DFT results

The ligand transfer F* + HfCl4 → Cl* + HfFCl3, which hands Cl to a top Li atom (originally bonded to 5 F) on LiF(100) (1.18 nm² cell) was studied in r2SCAN+rVV10, where its bond distance of the new Cl–Li bond in the final state equals 2.37 Å.